Calculated properties

We ran PBEsol on La3Au2 [I4/mmm] and found that its c33 is 53.11 GPa, its c44 is 21.36 GPa, its Voigt-Reuss-Hill Poisson ratio ν_VRH is 0.316, its longitudinal sound speed in the polycrystalline material is 2.735 km/s, its speed of sound (shear waves, polycrystal) is 1.420 km/s and its elastic Debye temperature θ_D is 157.6 K.
We ran r²SCAN on CaIr2Pb7 [I4/mmm] and found that its c33 is 84.26 GPa, its c44 is 11.27 GPa, its Voigt-Reuss-Hill Poisson ratio ν_VRH is 0.389, its longitudinal sound speed in the polycrystalline material is 2.698 km/s, its speed of sound (shear waves, polycrystal) is 1.149 km/s and its elastic Debye temperature θ_D is 130.1 K.
We ran HSE06 on CaCo2Si2 [I4/mmm] and found that its c33 is 169.7 GPa, its c44 is 94.09 GPa, its Voigt-Reuss-Hill Poisson ratio ν_VRH is 0.185, its longitudinal sound speed in the polycrystalline material is 7.137 km/s, its speed of sound (shear waves, polycrystal) is 4.437 km/s and its elastic Debye temperature θ_D is 595.1 K.
When Nb4Mn [I4/m] is calculated with PBEsol, the c33 is 317.8 GPa, the c44 is 37.24 GPa, the Voigt-Reuss-Hill Poisson ratio ν_VRH is 0.392, the longitudinal sound speed in the polycrystalline material is 5.451 km/s, the speed of sound (shear waves, polycrystal) is 2.300 km/s and the elastic Debye temperature θ_D is 306.7 K.
When La2RhPdB2N2 [P-4m2] is calculated with r²SCAN, the c33 is 285.8 GPa, the c44 is 68.89 GPa, the Voigt-Reuss-Hill Poisson ratio ν_VRH is 0.306, the longitudinal sound speed in the polycrystalline material is 5.756 km/s, the speed of sound (shear waves, polycrystal) is 3.045 km/s and the elastic Debye temperature θ_D is 418.2 K.
When Sc4PtCu2Ga [R-3m] is calculated with r²SCAN, the c33 is 192.2 GPa, the c44 is 44.60 GPa, the Voigt-Reuss-Hill Poisson ratio ν_VRH is 0.308, the longitudinal sound speed in the polycrystalline material is 4.979 km/s, the speed of sound (shear waves, polycrystal) is 2.621 km/s and the elastic Debye temperature θ_D is 335.6 K.
We ran AM05 on KBrF6 [R-3m] and found that its c33 is 34.32 GPa, its c44 is 4.51 GPa, its Voigt-Reuss-Hill Poisson ratio ν_VRH is 0.349, its longitudinal sound speed in the polycrystalline material is 2.899 km/s, its speed of sound (shear waves, polycrystal) is 1.397 km/s and its elastic Debye temperature θ_D is 185.1 K.
We ran r²SCAN on Ta2Pd2AlIn [P-4m2] and found that its c33 is 232.7 GPa, its c44 is 81.54 GPa, its Voigt-Reuss-Hill Poisson ratio ν_VRH is 0.309, its longitudinal sound speed in the polycrystalline material is 4.923 km/s, its speed of sound (shear waves, polycrystal) is 2.586 km/s and its elastic Debye temperature θ_D is 322.9 K.
When YSc2SiC [P4/mmm] is calculated with PBEsol, the c33 is 237.9 GPa, the c44 is 62.46 GPa, the Voigt-Reuss-Hill Poisson ratio ν_VRH is 0.193, the longitudinal sound speed in the polycrystalline material is 7.368 km/s, the speed of sound (shear waves, polycrystal) is 4.543 km/s and the elastic Debye temperature θ_D is 565.4 K.
When RhPd3Cu4 [I4/mmm] is calculated with r²SCAN, the c33 is 190.3 GPa, the c44 is 93.82 GPa, the Voigt-Reuss-Hill Poisson ratio ν_VRH is 0.415, the longitudinal sound speed in the polycrystalline material is 4.572 km/s, the speed of sound (shear waves, polycrystal) is 1.739 km/s and the elastic Debye temperature θ_D is 249.0 K.
We ran r²SCAN on W4AuGeC2 [P-6m2] and found that its c33 is 364.5 GPa, its c44 is 94.47 GPa, its Voigt-Reuss-Hill Poisson ratio ν_VRH is 0.347, its longitudinal sound speed in the polycrystalline material is 4.841 km/s, its speed of sound (shear waves, polycrystal) is 2.341 km/s and its elastic Debye temperature θ_D is 327.8 K.
When TaNbInB [P-3m1] (lattice parameters set to TaNbInC values) is calculated with PBEsol, the c33 is 327.7 GPa, the c44 is 131.1 GPa, the Voigt-Reuss-Hill Poisson ratio ν_VRH is 0.263, the longitudinal sound speed in the polycrystalline material is 5.678 km/s, the speed of sound (shear waves, polycrystal) is 3.219 km/s and the elastic Debye temperature θ_D is 428.5 K.